Zr at the Ta position in tetragonal MoWTa [I4mm] (1/9 substitution) was studied in LDA (remark: doubtful: it includes the strain energy of another functional's geometry), where its substitutional energy equals 0.48 eV.
Within r2SCAN, Ga at the Al position (11-fold site) in trigonal Al3Pt2 [P-3m1] (1/18 substitution) is found to have a density of electronic states g(E) within roughly 0.4 eV on either side of the Fermi level of 0.176 states/eV per atom.
As measured, AgCl (Fm-3m) has an ionisation energy of 6 eV (photoemission threshold). A (001) slab of rock-salt AgCl [Fm-3m] (slab thickness = 10.9 Å) was studied in WC, where its ionization energy equals 5.46 eV.
A (010) slab of monoclinic Pt2GeSi [P21/m] (slab thickness = 5.5 Å) was studied in PBE, where its surface energy σ equals 1.23 J/m^2.
Within r2SCAN+D3(BJ), a nanosheet of monoclinic SnGeSe4 [P2/m] (1-layer) is found to have an E_vac − E_CBM of 5.58 eV.
A (11-20) slab of rhombohedral LuKF4 [R-3m] (slab thickness = 7.7 Å) was studied in optB88-vdW, where its E_vac − E_CBM equals 1.56 eV.
A (11-20) slab of hexagonal Nb3TiC2N2 [P-6m2] (slab thickness = 4.6 Å) was studied in WC, where its electron work function equals 3.52 eV.
Within MACE-MPA-0 (machine-learned potential), trigonal Pt3Co2Ru2Ge2Si2 [P3m1] is found to have an average volume per atom of 14.9 A^3/atom.
The (11-20) surface of InAlPAs [R3m] (6.2 Å film) was studied in PBE, where its ionization energy equals 5.27 eV.
Within PBE+D3, a (010) slab of monoclinic SnBaS2 [P21/c] (slab thickness = 12.0 Å) is found to have an E_vac − E_CBM of 1.81 eV.
monoclinic PbZrLi4O6 [C2] was studied in HSE06, where its computed band gap E_g equals 3.78 eV.
A (001) slab of orthorhombic Sn4Pt [Ccce] (slab thickness = 6.4 Å) was studied in PBEsol (remark: doubtful), where its density of electronic states g(E) within roughly 0.2 eV on either side of the Fermi level equals 0.493 states/eV per atom.
Within PBE+D3(BJ), a sheet of Hf2ZrS6 [C2/m] (2 layers) is found to have an E_vac − E_CBM of 5.27 eV.
A (100) slab of monoclinic Al2Sc3N5 [C2/m] (slab thickness = 13.2 Å) was studied in PBEsol, where its ionization energy equals 4.07 eV.
Experimentally, AlSb (phase not stated) has an ionisation energy of 5.22 eV (photothreshold). A (11-20) slab of wurtzite AlSb [P63mc] (slab thickness = 4.4 Å) was studied in PBE+D3, where its ionization energy equals 5.30 eV.
Within r2SCAN, monoclinic Ta3BaO6 [Cm] is found to have a density of electronic states g(E) within roughly 0.4 eV on either side of the Fermi level of 0.316 states/eV per atom.
monoclinic In2SeS [Cm] was studied in PBE+D3(BJ), where its mean interlayer distance equals 8.162 Å.
Within r2SCAN, a nanosheet of CdI2-type MgI2 (1-layer) is found to have an E_vac − E_CBM of 2.47 eV.
The (100) surface of Nb2CN [C2/m] (6.7 Å film) was studied in r2SCAN+rVV10, where its density of electronic states g(E) within roughly 0.2 eV on either side of the Fermi level equals 0.419 states/eV per atom.
Ag substituting for Bi in KBi2 [Fd-3m] (1 in 16) was studied in r2SCAN (remark: doubtful: the k-mesh, or the interpolation on it, may be too coarse), where its density of electronic states g(E) within roughly 0.4 eV on either side of the Fermi level equals 0.273 states/eV per atom.
hexagonal TiCs2PCl [P-6m2] was studied in r2SCAN, where its density of electronic states g(E) within roughly 0.4 eV on either side of the Fermi level equals 0.536 states/eV per atom, its spin polarization ratio near the Fermi energy equals 74.26 % and its maximum local spin moment equals 1.322 μ_B.
Within PBE, orthorhombic W3Nb2 [Fmmm] is found to have a lattice constant a of 3.222 Å, a lattice parameter b of 4.548 Å, a c lattice constant of 22.91 Å, a crystal density of 14.59 g/cm^3, a mean nearest-neighbor separation of 2.763 Å and a smallest interatomic separation of 2.727 Å.
Within PBE+D3(BJ), a nanosheet of trigonal Sn3VS8 [P-3m1] (2-layer stack) is found to have a magnetic moment per atom of 0.08 μB/atom.
rhombohedral NbTaLi2O6 [R3] was studied in PBEsol, where its computed largest gap near E_F equals 3.475 eV and its computed gap between the highest occupied and lowest unoccupied levels equals 3.475 eV.
The (110) surface of L10 CoNi [P4/mmm] (5.1 Å film) was studied in PBEsol, where its density of electronic states g(E) within roughly 0.2 eV on either side of the Fermi level equals 1.591 states/eV per atom and its maximum local spin moment equals 1.917 μ_B.
A sheet of BiSbSe3 [R3m] (2 layers) was studied in LDA (remark: doubtful), where its ionization energy equals 5.60 eV.
Within PBEsol, a (100) slab of monoclinic Al2GaLi3O6 [C2/m] (slab thickness = 4.3 Å) is found to have a computed band gap E_g of 2.30 eV.
Within optB88-vdW, a nanosheet of monoclinic NbYSe4 [P2/m] (1-layer) (remark: doubtful: it includes the strain energy of another functional's geometry) is found to have an E_form of -1.07 eV per atom.
A (100) slab of orthorhombic Cd2MgS3 [Pmn21] (slab thickness = 8.2 Å) was studied in r2SCAN, where its E_vac − E_CBM equals 3.82 eV.
Within LDA, the (001) surface of Nb3Mo4 [C2/m] (7.1 Å film) is found to have a density of electronic states g(E) within roughly 0.2 eV on either side of the Fermi level of 1.048 states/eV per atom.
hexagonal Al5Ni2 [P63/mmc] was studied in rSCAN, where its density of electronic states g(E) within roughly 0.4 eV on either side of the Fermi level equals 0.337 states/eV per atom.
Within MACE-MPA-0 (machine-learned potential), a neutral O-site vacancy (next to 1 Al) in trigonal TiAl2MgO6 [P-3m1] (vs. pure elements, 40 atoms/cell) is found to have an E_f of 5.68 eV.